Computed values

* Sn2AgSb (R-3m): DFT-PBEsol mean atomic volume 25.3 Å^3/atom
* Ga6InP7 (R3): DFT-HSE06 mean atomic volume 21.1 Å^3/atom